DFT results

- Zr5Sb3O (P63/mcm, no. 193), (11-22) face: PBEsol surface energy 1.1 J m-2
- SrAs2S4 (P1, no. 1): HSE06 with spin-orbit coupling where it matters, averaged at 300 K, over all directions direction-averaged hole mass from HSE06 1.61 m_e
- Hf2NbSn (Cmcm, no. 63), (001) face: r2SCAN surface energy 1.8 J m-2
- YCo3B2 (P6/mmm, no. 191): r2SCAN maximum local magnetic moment 0.62 μ_B, saturation magnetization 0.00 T, absolute spin polarisation at the Fermi level 0.00 %, energetic preference for ferromagnetism over the lowest-lying alternative ordering -16 meV per magnetic atom
- ZnZr8N4 (I4/m): r2SCAN bulk elastic modulus 145 GPa
- La2Pd5Ga3 (P-4m2): r2SCAN mean atomic volume 19 Å³/atom
- Ta3Te2 (I4/mmm, no. 139), (001) face: r²SCAN+rVV10 electron work function 3.8 eV
- hexagonal Mn5Si3 (P63/mcm, no. 193): r2SCAN G 88 GPa, Young's modulus of elasticity 220 GPa